a free-standing (001) film of 4 cation layers cut from tetragonal (P42/nmc) HfO2, indexed on a 3.6 × 3.6 × 5.2 Å cell, with 2 × (O replaced by 2 F) on each face per 25 Å² cell; r²SCAN on r²SCAN+rVV10 geometries (remark: not checked against measurements; the film left that phase as it relaxed, and what it became depends on the search; the bare film is only metastable); substitution energy per O replaced with 2 F, relative to the clean slab, with HF as reactant and H2O as by-product (negative if exothermic) -2.442 eV
Si-I, platinum substitutional complexed with a sulfur substitutional, charge 0, spin 1, about C3v symmetry, nucleus: Si with 4 Si at 2.35 to 2.36 Å, 5.81 Å from the atom with the most spin, mean of 3 alike; HSE (remark: the ground state is unsure; sensitive to the k-mesh); spin-up minus spin-down electron count in the atom's Voronoi cell 0.008 electrons; s-projected spin magnetization within the atom's PAW sphere 0.001 electrons; p-projected spin magnetization within the atom's PAW sphere 0.003 electrons